DFT results

We ran r²SCAN on Al1 Ni6 Zn5 in P2/m, no. 10 and found that its bulk modulus K is 171 GPa. When CaCeEuYBi2Au2O12 in P1 is calculated with GGA-PBEsol, the bulk modulus K is 101 GPa. We ran r²SCAN on LiAgSn₂F₁₀·2H₂O in P1, no. 1 and found that its bulk modulus K is 28 GPa. We ran r²SCAN+rVV10 on Ba1 Sn1 Te6 Tl8 in I4/m, no. 87 and found that its bulk modulus K is 26 GPa. When K2BaTe2 in P4/nmm is calculated with r²SCAN+rVV10, the bulk modulus K is 21 GPa. When Co4 Fe3 Ga1 in Im3̄m, no. 229 is calculated with r²SCAN, the bulk modulus K is 204 GPa. We ran r²SCAN+rVV10 on Ca2 S4 Sn1 in P2/m, no. 10 and found that its bulk modulus K is 61 GPa.